Crystal; Space group; Theory; Volume per atom [A^3/atom]
LaNb2Ru3; P4/mmm; SevenNet-0 (machine-learned potential); 18.0
WRu3; P4/mmm; DFT-PBEsol; 14.0
kesterite Ag2ZnSiS4; -; MS-PBEl; 21.1
tetragonal Hf10ZnCd; I4/mmm; DFT-PBEsol; 20.8